First-principles data

orthorhombic BiVO4 (010)/Ta3N5 (110); r2SCAN+rVV10 with HSE06 band edges; hole barrier from BiVO4 into Ta3N5: -1.73 eV; electron barrier from Ta3N5 into BiVO4: -0.416 eV
GaSb (001) covered by PtGe; DFT-r2SCAN; interfacial energy σ: 0.405 J m-2
tetragonal YSi2 (001) deposited on Sc2S3 (111); r2SCAN+rVV10 (remark: this method failed a lab check: work of separation); ideal work of separation (W_sep): 0.768 J m-2
monolayer SnS stacked on monolayer HfS2; HSE06 with r2SCAN's spin-orbit shift; calculated E_g(HfS2): 2.01 eV; calculated E_g(SnS): 2.13 eV